BaRhIrSn2 (P4/nmm) by MS-B86bl → energy of formation -0.52 eV/atom
CuAg2NbS3Te (Cc) by ωB97X (remark: doubtful: it includes the strain energy of another functional's geometry) → energy relative to the Cm order with 67% unlike pairs 11.84 meV/atom
CSe2 (Pa-3), under an applied pressure of 3 GPa by r2SCAN+rVV10 (remark: doubtful) → mean electron mass 1.35 m_e
Pd4Ni (R-3m), ferromagnetically ordered by r²SCAN → volume 14.3 Å³/atom
GaPdMn2N (P4/mmm) by LDA (remark: not the ground state) → density of states within about 0.2 eV of the Fermi level 0.671 states/eV per atom, spin polarisation near the Fermi level -13.07 %, largest spin moment on one atom 1.603 μB
MnFeGe2 (P4/mmm), -2.25% equibiaxial strain in (100) by PBEsol+DMFT → calculated band gap 0.00 eV
hexagonal CdTe, sheared by +1.2% between the [11-20] and [1-100] axes by mTASK → hole mass (harmonic mean over directions) 0.289 m_e; vs experiment: unstrained CdTe (zincblende, F-43m): hole mass 0.75 m_e (300 K)
Lu5Cu4Al (P4/mmm) by GGA-PBEsol → bulk modulus 84 GPa
LuB12 (Fm-3m) by SCAN+rVV10 → volume 7.9 Å³/atom
LaBiO4 (C2/c), -1% uniaxial strain along [010] by HSE06 → calculated band gap 2.61 eV
AlAsSSe3 (P1), uniaxial [010] strain of -0.8% by HSE06 → calculated smallest direct gap 2.164 eV, energy relative to the unstrained cell 0.105 meV/atom, uniaxial stress, positive in tension -0.143 GPa
MgSc2O4 (Cmce) by mBEEF (remark: doubtful) → hole mass (harmonic mean over directions) 2.188 m_e
CS2 (R-3c) by r2SCAN+rVV10 → energy of formation 0.21 eV/atom
NbPd2 (Immm), under an applied pressure of 3 GPa by SevenNet-l3i5 (machine-learned potential) → volume 15.8 Å³/atom
WCo2Ni (P4/mmm), uniaxial [001] strain of +2.4% by r²SCAN (remark: doubtful: the average over energy may be far from the value at the Fermi level itself, and can even change the other way) → density of states within about 0.2 eV of the Fermi level 0.515 states/eV per atom
K2TeCl4I2 (I4/mmm) by GGA-PBEsol → energy of formation -1.16 eV/atom